Lu2Mn3NiGa4 (C222)
functional: DFT-PBEsol
remark: not the ground state
E_f: -0.3 eV per atom

RbMgAuTe2 (#67)
functional: DFT-PBEsol
E_f: -0.7 eV per atom

SrO2 (#15)
functional: hybrid DFT (HSE06)
E_f: -1.9 eV per atom
measured: SrO2 (I4/mmm): formation enthalpy -633.4 kJ/mol (298 K)

SrNiSi2 (#166)
functional: DFT-PBEsol
E_f: -0.6 eV per atom

Bi2O2S (#164)
functional: LAK
remark: doubtful: it includes the strain energy of another functional's geometry
E_f: -1.0 eV per atom

Ru2RhCo (#10)
functional: optB86b-vdW
E_f: 0.1 eV per atom

ScCu2Sn3 (P6/mmm)
functional: MS-B86bl
E_f: 0.1 eV per atom

BaSrCrTaO6 (F-43m)
functional: WC
remark: not the ground state; doubtful: it includes the strain energy of another functional's geometry
E_f: -2.9 eV per atom

ZrAl (#123)
functional: hybrid DFT (HSE06)
remark: doubtful: it includes the strain energy of another functional's geometry
E_f: -0.5 eV per atom
measured: ZrAl (Cmcm): formation enthalpy -85 kJ/mol

AuInPd (R-3m)
functional: DFT-PBEsol
E_f: -0.2 eV per atom

TiWSi2 (Pmn21)
functional: rSCAN
E_f: -0.4 eV per atom

HfZr2NbN4 (#47)
functional: hybrid DFT (HSE06)
remark: doubtful: it includes the strain energy of another functional's geometry
E_f: -1.7 eV per atom